Calculated properties

DFT-r2SCAN run on Pd8 Sc1 (I4/mmm) (remark: metallic, and in good metals electrons carry most of the heat) finished: B/G = 3.19, longitudinal wave speed c_L = 4.76 km/s, shear sound velocity = 2.24 km/s, mean sound velocity v_m = 2.52 km/s, T_Debye = 302 K, minimum lattice contribution to the thermal conductivity = 0.83 W/mK
r2SCAN+U run on Co1 Cr2 O8 Rb1 (P1̄) finished: electron DOS mass m_de = 7.6 m_0, CB effective density of states at 300 K = 5.2e+20 per cm³, CB1–CB2 separation = 0.32 eV, effective mass of holes = 4.9 m_0, density of states effective mass of holes = 12 m_0, effective density of states for holes at T = 300 K = 1e+21 per cm³
DFT-r2SCAN run on Ca3 Ge4 Pt2 (C2/m) finished: interband imaginary permittivity ε″ at 3 eV = 12, interband imaginary permittivity ε″ at 5 eV = 6.1
DFT-r2SCAN run on O4 Pb1 Pu1 (Pbcm) finished: electron effective mass along [010] = 2.6 m_0, m_e* along c = 13 m_0
DFT-r2SCAN run on Ru1 Zn5 (Cmmm) finished: closest Ru–Zn contact distance = 2.64 Å, nearest-neighbour Zn–Zn distance = 2.64 Å
DFT-r2SCAN run on Ba5 Mg1 (P4/mmm) finished: total magnetic moment per atom = 0.0 Bohr magnetons per atom
r2SCAN+U run on Ce2 Cl12 Rb5 (C2/m) finished: Ce 5d projected DOS at the Fermi level (states/eV per Ce atom) = 0.002, Ce 4f projected DOS at the Fermi level (states/eV per Ce atom) = 5.33, Cl 3p projected DOS at the Fermi level (states/eV per Cl atom) = 0.033
DFT-r2SCAN run on Hf2 Si2 Zr1 (P4/mbm) finished: interband imaginary permittivity ε″ at 3 eV = 13, interband imaginary permittivity ε″ at 5 eV = 12
r2SCAN+rVV10 run on C8H6CdClN3O3S (P21) finished: effective mass of electrons = 18.00 m_0
r2SCAN+U run on Sm2NiMnO6 (P21/c) finished: modulus of elasticity in shear = 87.4 GPa, modulus of elasticity = 227 GPa, Poisson's coefficient ν = 0.30, volumetric mass density = 7.55 g/cm³, inverse volume compressibility = 185 GPa, A_U = 0.28
DFT-r2SCAN run on As1 Bi3 Pd4 Sr2 (P4̄m2) finished: Sr 4d projected DOS at the Fermi level (states/eV per Sr atom) = 0.37, Pd 4d projected DOS at the Fermi level (states/eV per Pd atom) = 0.31, Bi 6s projected DOS at the Fermi level (states/eV per Bi atom) = 0.032, Bi 6p projected DOS at the Fermi level (states/eV per Bi atom) = 0.58, As 4s projected DOS at the Fermi level (states/eV per As atom) = 0.092, As 4p projected DOS at the Fermi level (states/eV per As atom) = 0.41
r2SCAN shifted to the HSE06 gap + SOC run on SrBiGaS4 (P21/m) finished: RI (long-wavelength limit) = 2.73, high-frequency dielectric constant = 7.45, n(589 nm) = 3.26, static electronic birefringence = 0.169, birefringence Δn at 589 nm = 0.008, direct absorption edge (α = 1 μm⁻¹) = 2.17 eV
DFT-r2SCAN run on Ge4 Pd1 Pt3 Sr2 (P4̄m2) finished: unsigned quadrupole coupling constant (QCC) of Pd = 102 MHz, highest Pd NQR frequency = 30.7 MHz
DFT-r2SCAN run on Ca3 Ga2 Mg1 (P4/mmm) finished: E_f = -0.4 eV atom⁻¹
DFT-r2SCAN run on Pd4 Pt3 Zr1 (Immm) finished: reflectance at 450 nm = 57 %, reflectance at 550 nm = 67 %, reflectance at 633 nm = 67 %, reflectance at 650 nm = 66 %
r2SCAN+rVV10 shifted to the HSE06 gap run on BaSnS2 (Pnma) finished: refractive index n_a at 589 nm = 2.98, index of refraction along b at a wavelength of 589 nm = 2.87, n (E ∥ c, λ = 589 nm) = 2.92
r2SCAN + SOC run on Be1 Cl4 Ga1 Tl1 (P2₁/m) finished: VB spin splitting = 0.00 meV, spin-splitting coefficient α_VB = 0.00 eV Å, conduction-band spin splitting Δ_c = 0.00 meV, conduction band spin splitting parameter α_c = 0.00 eV Å
DFT-r2SCAN run on AgAu4Zn7 (P-1) finished: mean atoms-in-molecules (AIM) charge on Ag = -0.11 e, mean atoms-in-molecules (AIM) charge on Au = -0.68 e, mean atoms-in-molecules (AIM) charge on Zn = 0.41 e
DFT-r2SCAN run on Hg2 Li3 Tl1 (P4/mmm) finished: cell volume per atom = 19 Å^3/atom
r2SCAN+rVV10 run on Br6 Cs1 Np1 (C2/c) finished: effective mass of holes in the b direction = 6.7 m_0, hole mass 3° off the ab-plane normal = 11 m_0, hole eff. mass (3° from a) = 16 m_0
DFT-r2SCAN run on Ag1 Pt5 Zn4 (P4/mmm) finished: interband imaginary permittivity ε″ at 0.5 eV = 28, interband imaginary permittivity ε″ at 0.75 eV = 22, interband imaginary permittivity ε″ at 1 eV = 19, interband imaginary permittivity ε″ at 1.25 eV = 16, interband imaginary permittivity ε″ at 1.5 eV = 16, interband imaginary permittivity ε″ at 2 eV = 14
DFT-r2SCAN run on Bi1 Co1 La4 Sn1 (Cmcm) finished: Bi 6p projected DOS at the Fermi level (states/eV per Bi atom) = 0.051
DFT-r2SCAN run on La5Si2BO13 (Pm) finished: E_f = -3.5 eV atom⁻¹
r2SCAN+rVV10 run on Ag1 Cl6 Hg1 Np1 (P312) finished: Np atomic magnetic moment μ(Np) = 3.64 μ_B